compound & symmetry & system & functional & remark & electron effective mass [electron masses] \\
\hline
yttrium orthoaluminate & R-3c & - & PBE & - & 1.05 \\
In2CdMnCl6 & R3 & - & PBE & - & 1.44 \\
LaCuS2 & P2_1/c & +1% uniaxial strain along [010] & PBEsol & - & 0.46 \\
Ga2AlAs3 & Imm2 & - & PBE & - & 0.04 \\
GeSi2O6 & C222 & - & PBE & - & 0.55 \\
PHF2 & P2_12_12_1 & - & rev-vdW-DF2 & doubtful & 0.99 \\
Pb2Cd2SnSe5 & R3m & - & PBEsol & doubtful: the gap is so narrow that the bands may be inverted & 0.16 \\
RbKH4N2 & Pm & -0.75% uniaxial strain along [100] & PBE+D3(BJ) & - & 0.41 \\
LiInO2 & R-3m & - & PBEsol & - & 0.32 \\
AlBN2 & P-6m2 & at 6 GPa & rVV10 & - & 0.55 \\
ordered YGa0.75Al0.25N2 & P-4 & - & PBE & - & 0.30 \\
ScAlN2 & P3m1 & at 15 GPa & PBE & - & 0.51 \\
ZnScGaO4 & R3m & - & PBEsol & - & 0.33 \\
Ba2SnTiO6 & P4/mmm & +3% uniaxial strain along [100], other dimensions held & PBE & - & 0.28 \\
tin monosulfide & - & two-dimensional crystal & PBE & - & 0.20 \\
ordered LiCl0.25I0.75 & P3m1 & - & r2SCAN+rVV10 & doubtful & 0.57 \\
MgSc2GeO6 & P2_1/c & - & r2SCAN+D3(BJ) & - & 1.77 \\
CsGeI2Br & Pmmm & +2% biaxial strain in the (001) plane, other dimensions held & r2SCAN & - & 0.22 \\
Li2ZrWO6 & R3 & -4.5% biaxial strain in the (0001) plane, other dimensions held & PBE & doubtful & 1.56 \\
ordered Ge0.5Si0.5S2 & I-4 & - & mBJ & - & 1.29 \\
Cs2CdPbBr6 & Fm-3m & -2% biaxial strain in the (001) plane & PBE+D3(BJ) & - & 0.26 \\
ZrTeO4 & Cmmm & - & PBEsol & - & 0.42 \\
cesium lead fluoride & Pm-3m & on the lattice of CsCaF3 & PBEsol & - & 0.30 \\
SnZnO2 & P4mm & - & optB88-vdW & - & 0.54 \\